Within r2SCAN meta-GGA, orthorhombic Ti2TaAu intermetallic in Ama2 is found to have a phonon-limited resistivity at 300 K of 43.7 μΩ cm.
tetragonal MoNb6Pd intermetallic in I4/mmm was studied in r2SCAN meta-GGA, where its phonon-limited resistivity at 300 K equals 23.0 μΩ cm.
orthorhombic tantalum vanadium tungsten silicide (TaVWSi6) in Fmm2 was studied in r2SCAN meta-GGA, where its phonon-limited resistivity at 300 K equals 13.5 μΩ cm.
rhombohedral hafnium nickel silicide (HfNiSi4) in R-3m was studied in DFT (PBEsol), where its phonon-limited resistivity at 300 K equals 33.2 μΩ cm.
Within DFT (PBEsol), trigonal lanthanum zirconium copper antimonide (LaZrCu2Sb2) in P-3m1 is found to have a phonon-limited resistivity at 300 K of 52.8 μΩ cm.
cubic ScIrRh6 intermetallic in Fm-3m was studied in r2SCAN meta-GGA, where its phonon-limited resistivity at 300 K equals 8.7 μΩ cm.
tetragonal MgTi2Zr intermetallic in P4mm was studied in DFT (PBEsol), where its phonon-limited resistivity at 300 K equals 58.7 μΩ cm.
rhombohedral nickel zinc germanide (Ni3Zn3Ge) in R-3m was studied in r2SCAN meta-GGA, where its phonon-limited resistivity at 300 K equals 17.4 μΩ cm.
rhombohedral titanium hafnium carbide (TiHfC2) in R-3m was studied in r2SCAN meta-GGA, where its phonon-limited resistivity at 300 K equals 13.9 μΩ cm.
Within r2SCAN meta-GGA, tetragonal V2Ga intermetallic in I4/mmm is found to have a phonon-limited resistivity at 300 K of 29.0 μΩ cm.
orthorhombic strontium gold magnesium germanide (SrAu2MgGe) in Imm2 was studied in r2SCAN meta-GGA, where its phonon-limited resistivity at 300 K equals 26.4 μΩ cm.
rhombohedral SrGa3 intermetallic in R-3m was studied in DFT (PBEsol), where its phonon-limited resistivity at 300 K equals 35.4 μΩ cm.
cubic Ti6ZnSn intermetallic in Pm-3 was studied in DFT (PBEsol), where its phonon-limited resistivity at 300 K equals 74.3 μΩ cm.
Within DFT (PBEsol), orthorhombic tungsten titanium carbide (WTiC2) in Amm2 is found to have a phonon-limited resistivity at 300 K of 75.5 μΩ cm.
Within r2SCAN meta-GGA, hexagonal niobium tungsten molybdenum carbide (NbW4MoC6) in P-6m2 is found to have a phonon-limited resistivity at 300 K of 22.1 μΩ cm.
Within DFT (PBEsol), TiIn in P4/mmm (on the lattice of TiAl) is found to have a phonon-limited resistivity at 300 K of 10.4 μΩ cm.
tetragonal yttrium hafnium niobium silicide (Y2HfNbSi2) in P-4m2 was studied in r2SCAN meta-GGA, where its phonon-limited resistivity at 300 K equals 58.4 μΩ cm.
Within DFT (PBEsol), tetragonal La2CuGeAl6 in P4mm is found to have a phonon-limited resistivity at 300 K of 28.9 μΩ cm.
monoclinic Hf2VCN2 in Cm was studied in DFT (PBEsol) (remark: doubtful), where its phonon-limited resistivity at 300 K equals 187.2 μΩ cm.
Within r2SCAN meta-GGA, cubic magnesium scandium oxide (Mg2Sc6O) in Fm-3m is found to have a phonon-limited resistivity at 300 K of 69.8 μΩ cm.
Within r2SCAN meta-GGA, YZn2Al in Amm2 is found to have a phonon-limited resistivity at 300 K of 34.4 μΩ cm.
HfZr4MoN6 in P3m1 was studied in DFT (PBEsol), where its phonon-limited resistivity at 300 K equals 128.8 μΩ cm.
Within r2SCAN meta-GGA, AgTaWMo in Pmmm is found to have a phonon-limited resistivity at 300 K of 30.1 μΩ cm.
Within r2SCAN meta-GGA, cubic ZrIn6 intermetallic in Fm-3m is found to have a phonon-limited resistivity at 300 K of 37.7 μΩ cm.